Within DFT (PBEsol), the (11-20) surface of TiNiSi4 [R-3m] (7.3 Å film) is found to have a near-Fermi-level density of states (DOS, window half-width ≈ 0.2 eV) of 0.483 states/eV per atom. A neutral W-on-Ba antisite in Ba2SrWO6 [R-3] (30-atom cell, from the pure elements) was studied in BLYP (remark: doubtful: it includes the strain energy of another functional's geometry), where its E_form equals 6.25 eV. A neutral Al vacancy (site 2 of 3) in HfAl3 [C2/m] (32-atom cell, Hf-rich) was studied in r2SCAN meta-GGA, where its E_form equals 1.33 eV. A (010) slab of zinc tungsten oxide (ZnWO4) [P2/c] (t_film = 11.6 Å) was studied in SevenNet-l3i5 (machine-learned potential), where its surface energy equals 0.32 J m⁻². Within DFT-LDA, Cd4SSeTe2 [Pmm2] is found to have a B0 of 52 GPa. Within HSE06@PBE, a neutral S vacancy (site 1 of 2) in In3GaSe2S2 [P3m1] (32-atom cell) is found to have a calculated highest occupied to lowest unoccupied eigenvalue gap of 0.918 eV. Within DFT (PBEsol), a (11-20) slab of manganese bismuth arsenide (Mn2BiAs) [P-6m2] (t_film = 7.6 Å) is found to have a magnetic moment per atom of 1.54 μB per atom. Within PBE+D3, AgCuAl2 intermetallic [P4mm] is found to have a calculated band gap of 0.00 eV. Within r2SCAN meta-GGA, a neutral Mg vacancy in MgZn3S3Te [P3m1] (32-atom cell, from the pure elements) (remark: doubtful: it includes the strain energy of another functional's geometry) is found to have an E_form of 4.98 eV. A neutral Li interstitial defect (Li_i) in Al3NP2 [P3m1] (relative to the pure elements, supercell of 24 atoms) was studied in PET-OMat-S (machine-learned potential), where its E_form equals -0.56 eV. Within DFT (PBEsol), a (11-20) slab of magnesium zinc oxide (Mg3ZnO4) [R-3m] (t_film = 4.5 Å) is found to have an electron affinity χ of 3.69 eV. Within DFT (PBE), a (010) slab of Hg2SSe [Cm] (t_film = 6.4 Å) is found to have a calculated Eg^dir of 1.259 eV. Within MACE-MPA-0 (machine-learned potential), a (101) slab of strontium cobalt arsenide (SrCo2As2) [I4/mmm] (t_film = 3.7 Å) is found to have a surface energy of 0.99 J m⁻². Ta2W2GeSi7 [Imm2] was studied in DFT-LDA, where its near-Fermi-level density of states (DOS, window half-width ≈ 0.4 eV) equals 0.266 states/eV per atom. Within MACE-MPA-0 (machine-learned potential), neutral Sr on the Al site (Sr_Al) in MgCu2-type SrAl2 [Fd-3m] (48-atom supercell, Sr-rich conditions) is found to have an E_form of 1.31 eV. Neutral Te on the Se site (Te_Se) in Zn2SeTe [R3m] (28-atom supercell) was studied in PBE0@PBE, where its calculated largest eigenvalue gap in the neighborhood of the Fermi level equals 2.423 eV and its calculated highest occupied to lowest unoccupied eigenvalue gap equals 2.423 eV. In the lab, undoped ZnSe0.5Te0.5 (alloy, F-43m) shows a band gap of 2.3 eV.